Relaxed structures from a DFT study of interstitial H at the coincidence interface of tetragonal MoSi2(110) with O-terminated α-quartz SiO2(0001)

They can include metastable forms and reference structures, such as a clean host or a free molecule. Learned potentials proposed many of the starting structures, and made any amorphous part.

A slab (HMo47O84Si129, net moment 1.8 μB), relaxed in r2SCAN with the first 48 atoms held:
261
Lattice="13.5521 0 0 6.7438 11.755 0 0 0 35.76" pbc="T T F"
Si 11.735 5.017 15.068
Si 16.52 6.663 15.313
Si 7.005 3.799 15.428
Si 12.997 10.16 15.391
Si 10.858 0.272 15.528
Si 2.146 1.629 15.549
O 11.549 3.495 15.582
Si 7.978 8.313 15.636
O 16.354 5.294 16.173
O 13.618 8.91 16.209
O 2.365 0.235 16.319
O 11.591 6.006 16.345
O 16.378 7.924 16.29
O 7.434 2.557 16.372
O 6.739 5.064 16.422
O 17.234 10.795 16.534
O 12.468 11.173 16.567
O 11.331 1.356 16.683
O 1.94 2.75 16.739
O 8.478 7.139 16.692
O 7.2 9.367 16.652
Si 11.523 3.014 17.177
Si 16.282 5.297 17.862
Si 13.972 9.064 17.891
Si 16.12 10.508 17.946
Si 11.7 5.409 17.984
Si 7.162 2.565 18.054
Si 7.144 5.148 18.103
Si 9.457 6.569 18.131
Si 7.121 10.484 18.069
Si 11.685 10.558 18.084
Mo 9.457 11.721 18.245
Si 2.705 2.8 18.276
Mo 13.926 4.008 18.313
Mo 7.139 7.89 18.349
Mo 16.287 7.909 18.286
Mo 18.447 11.67 18.331
Mo 7.171 0.005 18.384
Mo 4.936 3.928 18.43
Mo 9.439 3.941 18.351
Si 13.987 6.564 18.393
Mo 11.673 7.933 18.424
Si 9.317 1.348 18.528
Si 4.974 1.372 18.454
Si 4.962 6.47 18.463
Si 9.544 9.224 18.472
Si 18.451 9.164 18.571
Si 13.327 1.708 18.715
O 4.019 2.942 6.504
O 4.985 1.686 6.691
O 5.429 7.739 6.848
O 13.772 0.631 6.862
O 8.923 5.31 6.885
O 11.011 8.505 6.967
O 15.118 11.378 7.11
O 15.075 5.349 7.189
O 7.621 11.172 7.704
Si 4.432 2.479 7.997
O 8.367 6.204 8.11
O 17.593 9.544 8.065
O 11.448 7.614 8.239
O 15.632 4.366 8.336
Si 5.092 8.264 8.331
Si 9.085 4.776 8.402
O 16.233 9.176 8.429
Si 13.542 0.548 8.459
Si 10.576 8.976 8.453
Si 15.376 10.637 8.485
Si 14.601 5.571 8.723
O 5.464 3.341 8.873
O 3.414 1.7 8.964
O 8.159 3.586 8.963
O 9.072 8.894 8.958
O 12.118 0.211 9.08
O 10.513 4.703 9.115
O 6.394 8.837 9.107
O 13.12 5.208 9.178
O 11.342 10.196 9.185
O 4.345 7.209 9.311
O 14.039 10.128 9.262
O 14.306 1.576 9.436
O 16.224 11.61 9.484
O 15.195 6.769 9.617
Si 6.766 3.546 9.797
Si 7.78 8.754 9.906
Si 11.768 5.09 10.046
Si 2.238 1.77 10.059
Si 12.686 10.221 10.106
Si 10.922 0.047 10.152
Si 16.657 7.013 10.31
O 6.63 4.958 10.571
O 7.83 7.361 10.729
O 6.851 2.326 10.846
O 2.297 3.208 10.778
O 11.477 6.481 10.827
O 7.867 9.998 10.948
O 10.852 1.417 11
O 12.666 11.581 10.989
O 2.45 0.576 11.139
O 11.973 3.876 11.105
O 3.408 5.646 11.135
O 12.58 8.936 11.086
O 17.997 10.538 11.128
O 16.55 8.271 11.333
Si 7.287 6.074 11.528
Si 6.499 1.088 11.808
Si 2.72 4.362 11.815
Si 12.041 7.62 11.83
Si 11.324 2.638 11.919
Si 8.499 11.104 11.929
Si 17.296 9.47 12.123
O 8.595 5.431 12.246
O 14.881 4.822 12.502
O 7.882 0.681 12.562
O 6.133 6.501 12.575
O 13.293 7.011 12.642
O 10.002 3.186 12.688
O 3.801 3.754 12.842
O 10.806 8.069 12.796
O 7.252 11.66 12.805
O 5.363 1.559 12.875
O 12.452 2.074 12.942
O 9.651 10.468 12.881
O 16.196 10.278 13.006
O 18.443 8.818 13.08
Si 9.336 4.508 13.334
Si 14.187 5.937 13.437
Si 15.329 11.479 13.646
Si 13.248 0.925 13.745
Si 4.568 2.669 13.742
Si 5.538 7.472 13.714
Si 10.365 9.305 13.742
O 10.548 5.352 14.018
O 15.356 6.735 14.197
O 8.229 4.088 14.43
O 13.206 5.15 14.446
O 11.713 9.812 14.478
O 14.146 10.862 14.539
O 12.171 0.048 14.615
O 9.581 0.608 14.608
O 4.424 6.691 14.581
O 6.829 7.838 14.638
O 14.324 1.654 14.71
O 3.456 1.943 14.669
O 5.636 3.468 14.655
O 9.279 8.839 14.869
Mo 1.568 1.97 20.506
Si 8.336 3.291 20.509
Si 12.813 3.395 20.531
Si 6.066 4.568 20.542
Si 10.571 4.592 20.458
Si 15.075 4.617 20.504
Si 10.585 7.223 20.547
Si 15.121 7.237 20.522
Si 8.28 8.502 20.547
Si 12.825 8.548 20.523
Si 8.318 11.127 20.505
Si 12.834 11.111 20.516
Si 17.314 11.127 20.495
Si 8.296 0.642 20.618
Si 3.797 0.652 20.558
Mo 6.052 1.975 20.628
Mo 10.599 1.963 20.602
Si 3.814 3.316 20.575
Mo 3.803 5.921 20.62
Mo 8.319 5.918 20.556
Mo 12.836 5.934 20.568
Si 6.078 7.206 20.587
Si 17.302 8.513 20.623
Mo 6.066 9.82 20.628
Mo 10.551 9.836 20.642
Mo 15.09 9.82 20.623
Si 12.838 0.567 20.677
Mo 2.673 0.042 22.847
Mo 11.723 0.03 22.849
Si 4.95 1.331 22.816
Si 9.477 1.342 22.805
Si 13.993 1.356 22.821
Si 2.666 2.638 22.804
Si 7.188 2.63 22.836
Si 11.709 2.645 22.842
Mo 4.931 3.94 22.843
Mo 9.453 3.942 22.811
Mo 13.971 3.94 22.802
Si 7.201 5.253 22.798
Si 11.714 5.262 22.79
Si 16.222 5.252 22.827
Si 4.916 6.548 22.818
Si 9.427 6.55 22.784
Si 13.947 6.563 22.769
Mo 11.7 7.867 22.839
Mo 16.219 7.864 22.846
Si 9.442 9.173 22.823
Si 13.961 9.184 22.803
Si 18.488 9.174 22.827
Si 16.197 10.468 22.817
Mo 7.203 0.03 22.866
Mo 7.18 7.862 22.859
Si 7.18 10.46 22.865
Si 11.698 10.476 22.858
Si 10.554 4.597 25.024
Si 15.1 7.235 25.014
Si 3.789 0.646 25.088
Si 8.328 0.688 25.129
Si 12.844 0.69 25.069
Mo 1.557 1.998 25.076
Mo 6.057 1.974 25.111
Mo 10.601 2.019 25.11
Si 3.811 3.286 25.139
Si 8.327 3.301 25.061
Si 6.038 4.57 25.088
Si 15.083 4.597 25.092
Mo 3.791 5.882 25.07
Mo 8.315 5.893 25.077
Mo 12.849 5.913 25.059
Si 6.065 7.207 25.129
Si 10.595 7.221 25.075
Si 8.308 8.485 25.13
Si 12.828 8.524 25.116
Si 17.382 8.533 25.084
Mo 6.041 9.814 25.099
Mo 10.558 9.807 25.095
Mo 15.087 9.835 25.093
Si 8.297 11.117 25.112
Si 17.364 11.134 25.083
Si 12.816 3.305 25.195
Si 12.842 11.13 25.162
Mo 11.757 0.098 27.248
Si 13.915 1.538 27.223
Si 11.647 5.219 27.168
Si 14.034 6.689 27.248
Mo 16.301 7.938 27.188
Mo 7.221 0.068 27.35
Si 4.885 1.171 27.334
Si 7.239 2.656 27.281
Mo 9.469 3.982 27.262
Si 7.118 5.178 27.289
Si 4.903 6.565 27.31
Si 9.481 6.604 27.301
Mo 11.745 7.81 27.306
Si 7.15 10.255 27.299
Si 16.275 10.657 27.255
Mo 9.331 11.707 27.301
Si 9.535 1.415 27.419
Si 2.686 2.445 27.365
Mo 4.921 3.862 27.368
Mo 13.954 4.075 27.358
Si 16.268 5.449 27.365
Mo 7.153 7.748 27.363
Si 9.492 9.132 27.398
Si 11.629 10.397 27.388
Si 14.068 9.227 27.475
Mo 11.728 2.684 27.847
Mo 18.365 9.172 28.094
H 6.299 8.362 28.927
Si 0.368 0.077 29.027
Si 2.645 3.942 29.09
Si 12.774 5.87 29.107
Si 6.045 2.016 29.173
Si 8.404 5.714 29.17
Si 15.967 9.396 29.266

A slab (HMo47O84Si129, net moment 2 μB), relaxed in r2SCAN with the first 48 atoms held:
261
Lattice="13.5521 0 0 6.7438 11.755 0 0 0 35.76" pbc="T T F"
Si 11.735 5.017 15.068
Si 16.52 6.663 15.313
Si 7.005 3.799 15.428
Si 12.997 10.16 15.391
Si 10.858 0.272 15.528
Si 2.146 1.629 15.549
O 11.549 3.495 15.582
Si 7.978 8.313 15.636
O 16.354 5.294 16.173
O 13.618 8.91 16.209
O 2.365 0.235 16.319
O 11.591 6.006 16.345
O 16.378 7.924 16.29
O 7.434 2.557 16.372
O 6.739 5.064 16.422
O 17.234 10.795 16.534
O 12.468 11.173 16.567
O 11.331 1.356 16.683
O 1.94 2.75 16.739
O 8.478 7.139 16.692
O 7.2 9.367 16.652
Si 11.523 3.014 17.177
Si 16.282 5.297 17.862
Si 13.972 9.064 17.891
Si 16.12 10.508 17.946
Si 11.7 5.409 17.984
Si 7.162 2.565 18.054
Si 7.144 5.148 18.103
Si 9.457 6.569 18.131
Si 7.121 10.484 18.069
Si 11.685 10.558 18.084
Mo 9.457 11.721 18.245
Si 2.705 2.8 18.276
Mo 13.926 4.008 18.313
Mo 7.139 7.89 18.349
Mo 16.287 7.909 18.286
Mo 18.447 11.67 18.331
Mo 7.171 0.005 18.384
Mo 4.936 3.928 18.43
Mo 9.439 3.941 18.351
Si 13.987 6.564 18.393
Mo 11.673 7.933 18.424
Si 9.317 1.348 18.528
Si 4.974 1.372 18.454
Si 4.962 6.47 18.463
Si 9.544 9.224 18.472
Si 18.451 9.164 18.571
Si 13.327 1.708 18.715
O 4.015 2.94 6.503
O 4.983 1.685 6.689
O 5.431 7.74 6.849
O 13.776 0.624 6.863
O 8.921 5.31 6.885
O 11.01 8.505 6.967
O 15.116 11.378 7.11
O 15.073 5.351 7.188
O 7.625 11.169 7.711
Si 4.431 2.478 7.996
O 8.367 6.204 8.11
O 17.593 9.544 8.065
O 11.448 7.614 8.238
O 15.632 4.367 8.335
Si 5.092 8.264 8.331
Si 9.085 4.777 8.402
O 16.234 9.177 8.429
Si 13.544 0.548 8.461
Si 10.577 8.976 8.453
Si 15.375 10.637 8.484
Si 14.6 5.572 8.723
O 5.465 3.343 8.869
O 3.416 1.699 8.966
O 8.159 3.586 8.963
O 9.073 8.892 8.96
O 12.119 0.213 9.08
O 10.513 4.703 9.113
O 6.394 8.835 9.109
O 13.12 5.208 9.179
O 11.343 10.196 9.184
O 4.344 7.208 9.31
O 14.04 10.128 9.264
O 14.306 1.579 9.435
O 16.225 11.61 9.483
O 15.194 6.769 9.618
Si 6.766 3.545 9.795
Si 7.781 8.752 9.907
Si 11.768 5.09 10.046
Si 2.238 1.771 10.059
Si 12.686 10.22 10.106
Si 10.923 0.047 10.152
Si 16.656 7.014 10.31
O 6.629 4.956 10.572
O 7.83 7.359 10.729
O 6.848 2.321 10.841
O 2.3 3.209 10.777
O 11.476 6.48 10.828
O 7.867 9.996 10.949
O 10.851 1.418 11
O 12.665 11.578 10.993
O 2.448 0.577 11.139
O 11.971 3.876 11.105
O 3.408 5.647 11.137
O 12.58 8.933 11.083
O 17.999 10.539 11.128
O 16.549 8.273 11.331
Si 7.287 6.071 11.529
Si 6.498 1.087 11.807
Si 2.72 4.363 11.816
Si 12.04 7.619 11.83
Si 11.324 2.637 11.919
Si 8.499 11.104 11.93
Si 17.296 9.47 12.122
O 8.595 5.428 12.244
O 14.879 4.822 12.5
O 7.881 0.682 12.562
O 6.134 6.499 12.576
O 13.293 7.011 12.643
O 10.003 3.184 12.69
O 3.799 3.756 12.845
O 10.805 8.069 12.796
O 7.252 11.657 12.807
O 5.362 1.562 12.873
O 12.454 2.072 12.94
O 9.652 10.468 12.881
O 16.197 10.279 13.005
O 18.443 8.817 13.078
Si 9.337 4.507 13.334
Si 14.187 5.937 13.437
Si 15.329 11.479 13.645
Si 13.249 0.924 13.745
Si 4.568 2.67 13.743
Si 5.538 7.471 13.714
Si 10.365 9.305 13.742
O 10.548 5.352 14.018
O 15.357 6.734 14.196
O 8.23 4.088 14.431
O 13.205 5.149 14.446
O 11.713 9.812 14.478
O 14.146 10.862 14.54
O 12.171 0.048 14.615
O 9.581 0.607 14.608
O 4.424 6.691 14.581
O 6.829 7.838 14.638
O 14.324 1.654 14.71
O 3.458 1.942 14.67
O 5.636 3.469 14.654
O 9.278 8.84 14.868
Mo 1.567 1.971 20.506
Si 8.338 3.291 20.511
Si 12.814 3.396 20.53
Si 6.066 4.567 20.542
Si 10.571 4.592 20.458
Si 15.077 4.618 20.502
Si 10.584 7.221 20.542
Si 15.123 7.237 20.527
Si 8.278 8.502 20.545
Si 12.828 8.548 20.52
Si 8.316 11.127 20.502
Si 12.837 11.111 20.515
Si 17.315 11.125 20.497
Si 8.298 0.642 20.619
Si 3.797 0.654 20.556
Mo 6.054 1.975 20.628
Mo 10.599 1.962 20.604
Si 3.816 3.317 20.574
Mo 3.803 5.922 20.622
Mo 8.318 5.917 20.554
Mo 12.838 5.935 20.571
Si 6.075 7.206 20.586
Si 17.303 8.513 20.631
Mo 6.062 9.819 20.631
Mo 10.552 9.837 20.639
Mo 15.094 9.821 20.625
Si 12.836 0.566 20.679
Mo 2.672 0.044 22.84
Si 4.952 1.334 22.813
Si 9.479 1.342 22.809
Si 13.994 1.355 22.818
Si 2.668 2.643 22.798
Si 7.191 2.631 22.836
Si 11.708 2.644 22.841
Mo 4.932 3.941 22.844
Mo 9.454 3.94 22.814
Mo 13.97 3.942 22.802
Si 7.199 5.255 22.799
Si 11.713 5.263 22.793
Si 16.224 5.257 22.834
Si 4.913 6.549 22.82
Si 9.425 6.546 22.777
Si 13.952 6.565 22.776
Mo 11.698 7.866 22.827
Si 9.44 9.173 22.812
Si 13.966 9.182 22.799
Si 11.7 10.48 22.843
Si 16.201 10.467 22.818
Mo 7.209 0.03 22.871
Mo 11.724 0.03 22.855
Mo 7.176 7.864 22.855
Mo 16.22 7.865 22.865
Si 18.485 9.174 22.85
Si 7.177 10.46 22.858
Si 10.556 4.593 25.041
Si 3.796 0.655 25.072
Si 8.33 0.69 25.14
Si 12.85 0.688 25.069
Mo 1.564 1.995 25.067
Mo 6.06 1.978 25.111
Mo 10.606 2.007 25.123
Si 3.818 3.292 25.138
Si 8.328 3.304 25.066
Si 6.04 4.572 25.088
Si 15.092 4.603 25.078
Mo 3.784 5.89 25.083
Mo 8.31 5.894 25.067
Mo 12.855 5.909 25.062
Si 6.043 7.203 25.119
Si 10.578 7.22 25.06
Si 15.101 7.24 25.064
Si 8.303 8.486 25.1
Si 12.812 8.517 25.074
Mo 6.034 9.823 25.128
Mo 10.556 9.818 25.067
Mo 15.084 9.835 25.103
Si 8.298 11.116 25.106
Si 17.368 11.144 25.101
Si 12.818 3.304 25.159
Si 17.376 8.531 25.152
Si 12.834 11.138 25.153
Si 13.909 1.522 27.194
Si 11.643 5.268 27.192
Mo 11.706 7.833 27.232
Mo 11.771 0.088 27.327
Si 4.898 1.172 27.331
Si 2.691 2.459 27.347
Si 7.25 2.657 27.295
Mo 9.477 3.982 27.255
Mo 13.964 4.026 27.307
Si 7.119 5.198 27.286
Si 9.477 6.591 27.325
Si 13.941 6.629 27.341
Mo 7.133 7.77 27.287
Mo 16.235 7.99 27.29
Si 9.481 9.111 27.342
Si 13.885 9.223 27.336
Si 16.229 10.638 27.254
Mo 9.355 11.717 27.275
Mo 7.221 0.052 27.356
Si 9.545 1.427 27.447
Mo 4.925 3.872 27.376
Si 16.24 5.462 27.364
Si 4.891 6.547 27.389
Si 7.193 10.253 27.36
Si 11.6 10.399 27.375
Mo 11.734 2.74 27.843
Mo 18.449 9.155 27.848
H 18.205 10.757 28.785
Si 0.568 0.161 29.047
Si 2.642 3.947 29.086
Si 5.983 2.099 29.175
Si 12.853 5.478 29.215
Si 8.325 5.81 29.182
Si 15.351 9.565 29.191

A slab (HMo47O84Si129, net moment 2 μB), relaxed in r2SCAN with the first 48 atoms held:
261
Lattice="13.5521 0 0 6.7438 11.755 0 0 0 35.76" pbc="T T F"
Si 11.735 5.017 15.068
Si 16.52 6.663 15.313
Si 7.005 3.799 15.428
Si 12.997 10.16 15.391
Si 10.858 0.272 15.528
Si 2.146 1.629 15.549
O 11.549 3.495 15.582
Si 7.978 8.313 15.636
O 16.354 5.294 16.173
O 13.618 8.91 16.209
O 2.365 0.235 16.319
O 11.591 6.006 16.345
O 16.378 7.924 16.29
O 7.434 2.557 16.372
O 6.739 5.064 16.422
O 17.234 10.795 16.534
O 12.468 11.173 16.567
O 11.331 1.356 16.683
O 1.94 2.75 16.739
O 8.478 7.139 16.692
O 7.2 9.367 16.652
Si 11.523 3.014 17.177
Si 16.282 5.297 17.862
Si 13.972 9.064 17.891
Si 16.12 10.508 17.946
Si 11.7 5.409 17.984
Si 7.162 2.565 18.054
Si 7.144 5.148 18.103
Si 9.457 6.569 18.131
Si 7.121 10.484 18.069
Si 11.685 10.558 18.084
Mo 9.457 11.721 18.245
Si 2.705 2.8 18.276
Mo 13.926 4.008 18.313
Mo 7.139 7.89 18.349
Mo 16.287 7.909 18.286
Mo 18.447 11.67 18.331
Mo 7.171 0.005 18.384
Mo 4.936 3.928 18.43
Mo 9.439 3.941 18.351
Si 13.987 6.564 18.393
Mo 11.673 7.933 18.424
Si 9.317 1.348 18.528
Si 4.974 1.372 18.454
Si 4.962 6.47 18.463
Si 9.544 9.224 18.472
Si 18.451 9.164 18.571
Si 13.327 1.708 18.715
O 4.014 2.944 6.504
O 4.981 1.688 6.687
O 5.431 7.738 6.85
O 13.777 0.625 6.862
O 8.92 5.312 6.885
O 11.012 8.504 6.966
O 15.112 11.375 7.111
O 15.075 5.349 7.189
O 7.627 11.171 7.709
Si 4.433 2.481 7.995
O 8.367 6.207 8.11
O 17.597 9.545 8.065
O 11.452 7.615 8.238
O 15.634 4.367 8.337
Si 5.096 8.265 8.332
Si 9.088 4.78 8.402
O 16.238 9.177 8.43
Si 13.547 0.548 8.46
Si 10.581 8.977 8.452
Si 15.377 10.636 8.485
Si 14.603 5.573 8.723
O 5.47 3.345 8.867
O 3.42 1.704 8.968
O 8.163 3.589 8.967
O 9.079 8.893 8.963
O 12.122 0.213 9.081
O 10.518 4.707 9.109
O 6.399 8.839 9.105
O 13.123 5.21 9.182
O 11.348 10.199 9.179
O 4.349 7.212 9.313
O 14.046 10.125 9.27
O 14.309 1.58 9.434
O 16.228 11.612 9.481
O 15.199 6.771 9.616
Si 6.768 3.548 9.796
Si 7.784 8.754 9.907
Si 11.77 5.092 10.046
Si 2.241 1.772 10.06
Si 12.688 10.222 10.106
Si 10.925 0.047 10.151
Si 16.659 7.015 10.31
O 6.629 4.958 10.572
O 7.831 7.361 10.729
O 6.85 2.325 10.843
O 2.298 3.209 10.78
O 11.477 6.481 10.829
O 7.869 9.998 10.95
O 10.853 1.416 11.002
O 12.666 11.582 10.99
O 2.451 0.577 11.138
O 11.971 3.876 11.102
O 3.41 5.646 11.134
O 12.576 8.937 11.085
O 17.999 10.537 11.127
O 16.55 8.272 11.334
Si 7.287 6.074 11.529
Si 6.497 1.09 11.807
Si 2.718 4.365 11.816
Si 12.038 7.621 11.832
Si 11.323 2.639 11.919
Si 8.499 11.106 11.93
Si 17.296 9.471 12.123
O 8.594 5.432 12.247
O 14.876 4.829 12.495
O 7.879 0.685 12.565
O 6.132 6.503 12.574
O 13.29 7.017 12.648
O 10.001 3.187 12.686
O 10.801 8.072 12.795
O 7.25 11.663 12.802
O 5.358 1.565 12.87
O 12.451 2.076 12.944
O 3.793 3.759 12.85
O 9.649 10.472 12.885
O 16.195 10.282 13.002
O 18.442 8.82 13.082
Si 9.336 4.508 13.334
Si 14.185 5.94 13.437
Si 15.328 11.481 13.646
Si 13.248 0.926 13.744
Si 4.566 2.672 13.743
Si 5.538 7.473 13.715
Si 10.364 9.307 13.743
O 10.549 5.352 14.017
O 15.357 6.734 14.197
O 8.231 4.088 14.432
O 13.206 5.15 14.446
O 11.714 9.812 14.477
O 14.146 10.862 14.54
O 12.171 0.049 14.614
O 9.581 0.608 14.608
O 4.424 6.691 14.582
O 6.829 7.839 14.637
O 14.325 1.654 14.709
O 3.459 1.942 14.672
O 5.637 3.469 14.653
O 9.279 8.841 14.87
Mo 1.566 1.971 20.508
Si 8.337 3.291 20.508
Si 12.816 3.396 20.533
Si 6.065 4.568 20.542
Si 10.572 4.592 20.457
Si 15.076 4.617 20.506
Si 10.585 7.223 20.544
Si 15.123 7.237 20.525
Si 8.28 8.502 20.546
Si 12.828 8.548 20.523
Si 8.316 11.128 20.503
Si 12.836 11.11 20.513
Si 17.317 11.126 20.499
Si 8.298 0.642 20.617
Si 3.796 0.654 20.557
Mo 6.053 1.975 20.627
Mo 10.6 1.963 20.601
Si 3.814 3.317 20.575
Mo 3.802 5.922 20.622
Mo 8.319 5.918 20.553
Mo 12.839 5.934 20.57
Si 6.077 7.206 20.586
Si 17.304 8.513 20.627
Mo 6.064 9.82 20.628
Mo 10.552 9.838 20.638
Mo 15.094 9.822 20.626
Si 12.837 0.568 20.684
Mo 2.672 0.044 22.843
Si 4.949 1.334 22.81
Si 9.48 1.342 22.801
Si 13.99 1.354 22.832
Si 2.663 2.64 22.807
Si 7.188 2.632 22.83
Si 11.71 2.644 22.841
Mo 4.93 3.94 22.843
Mo 9.454 3.941 22.807
Mo 13.97 3.94 22.808
Si 7.201 5.254 22.799
Si 11.713 5.263 22.79
Si 16.222 5.253 22.839
Si 4.915 6.547 22.818
Si 9.427 6.547 22.779
Si 13.949 6.565 22.773
Mo 11.7 7.869 22.83
Si 9.442 9.174 22.814
Si 13.968 9.185 22.806
Si 18.489 9.177 22.842
Si 11.701 10.478 22.844
Si 16.205 10.471 22.818
Mo 7.207 0.03 22.864
Mo 11.726 0.029 22.863
Mo 7.179 7.865 22.855
Mo 16.222 7.866 22.858
Si 7.178 10.463 22.855
Si 8.321 3.304 25.049
Si 10.558 4.595 25.029
Si 15.104 7.24 25.037
Si 3.793 0.656 25.071
Si 8.323 0.686 25.111
Si 12.843 0.691 25.117
Mo 1.555 1.997 25.083
Mo 6.053 1.979 25.106
Mo 10.604 2.003 25.105
Si 3.811 3.292 25.137
Si 6.038 4.574 25.09
Si 15.08 4.603 25.111
Mo 3.789 5.889 25.078
Mo 8.314 5.891 25.063
Mo 12.848 5.921 25.054
Si 6.051 7.192 25.12
Si 10.585 7.218 25.07
Si 8.314 8.482 25.099
Si 12.823 8.519 25.089
Si 17.379 8.526 25.106
Mo 6.035 9.821 25.127
Mo 10.565 9.814 25.076
Mo 15.096 9.842 25.11
Si 8.298 11.117 25.107
Si 12.833 11.14 25.147
Si 17.37 11.133 25.126
Si 12.818 3.309 25.186
Mo 9.472 3.973 27.231
Si 11.646 5.237 27.186
Mo 16.258 7.972 27.246
Mo 7.209 0.071 27.331
Si 4.888 1.169 27.335
Si 9.467 1.428 27.337
Si 13.954 1.536 27.273
Si 2.693 2.463 27.348
Si 7.222 2.674 27.293
Si 7.132 5.191 27.297
Si 9.485 6.582 27.336
Si 14.003 6.661 27.261
Mo 7.155 7.765 27.275
Mo 11.736 7.814 27.279
Si 16.221 10.658 27.346
Mo 9.351 11.709 27.282
Mo 11.779 0.11 27.399
Mo 4.919 3.875 27.372
Mo 13.944 4.06 27.358
Si 16.249 5.454 27.368
Si 4.912 6.531 27.402
Si 9.504 9.113 27.354
Si 13.95 9.25 27.365
Si 7.21 10.22 27.363
Si 11.619 10.4 27.38
Mo 18.425 9.171 27.648
Mo 11.666 2.673 27.802
H 11.446 1.217 28.931
Si 0.58 0.039 29.066
Si 2.638 3.942 29.096
Si 12.791 5.864 29.14
Si 5.995 2.063 29.179
Si 8.324 5.829 29.198
Si 15.537 9.384 29.263
